At the DFT (PBE) level, TaTi2VSi4 [Pmmm] shows an atomic volume of 15 Å³/atom.